DFT results

When HfVS2Se2 (space group P-3m1) is calculated with r2SCAN+SOC, the net moment is 0.18 μB/atom.

When Si3GeC2 (space group Cmc21) (+0.5% axial strain in the [100] direction) is calculated with r2SCAN meta-GGA, the mean electron mass is 0.31 m_e.

We ran MGGAC on O1-nickel(IV) oxide (-1.6% axial strain in the [1-100] direction) and found that its calculated smallest direct gap is 1.885 eV.

We ran mBEEF on CrAu3 (space group I4/mmm) and found that its density of states within about 0.2 eV of the Fermi level is 0.349 states/eV per atom, its spin polarisation near the Fermi level is 13.09 % and its largest spin moment on one atom is 3.915 μB.